First-principles data

a bilayer of α-In2Se3 (fourfold side down) on α-In2Se3 (fourfold side up) in AcBbA BcCaB stacking, at -2% biaxial strain, sites lettered from the bottom, anions in capitals by rev-vdW-DF2 with spin-orbit coupling (remark: not checked against measurements; a layer's own planes slip at some shifts, so it may keep its form only by symmetry) → mean electrostatic potential at the upper layer's atoms minus the lower's -15.7 mV
180°-twisted SnS2 bilayer with AbC AcB stacking, under 8 GPa of vertical compressive stress, atomic planes lettered upward, capitals mark anions by rev-vdW-DF2 with spin-orbit coupling (remark: not checked against measurements) → mean electrostatic potential at the upper layer's atoms minus the lower's 97.6 mV
180°-twisted HfS2 bilayer with AbC AcB stacking, under 4 GPa of vertical compressive stress, atomic planes lettered upward, capitals mark anions by HSE06 on r²SCAN+rVV10 geometries (remark: not checked against measurements) → mean electrostatic potential at the upper layer's atoms minus the lower's 8.4 mV
3R-type bilayer BN with stacking sequence Ab-Bc, stacking order: bottom → top, anions: uppercase by HSE06 on r²SCAN+rVV10 geometries (remark: not checked against measurements) → mean electrostatic potential at the upper layer's atoms minus the lower's 106.5 mV
180°-twisted HfSe2 bilayer with AbC AcB stacking, εxx = εyy = +4%, atomic planes listed from the bottom, A/B/C for anions and a/b/c for cations by HSE06 on r²SCAN+rVV10 geometries (remark: not checked against measurements) → mean electrostatic potential at the upper layer's atoms minus the lower's 18.2 mV
AbbA BccB stacking configuration of a parallel InSe bilayer, under 4 GPa of vertical compressive stress, atomic planes lettered upward, capitals mark anions by HSE06 on r²SCAN+rVV10 geometries (remark: not checked against measurements) → mean electrostatic potential at the upper layer's atoms minus the lower's -0.7 mV